DFT results

With DFT-PBEsol, we obtain for Na2Cu3O4 (space group Immm) a formation energy of -0.87 eV/atom.
Calculations on D019 Fe3Ga (space group P63/mmc) (+1.5% biaxial strain in the (0001) plane) with CHGNet 0.3.0 (machine-learned potential) yield an energy relative to the unstrained cell of 2.657 meV/atom and a mean in-plane stress, positive in tension of 2.103 GPa.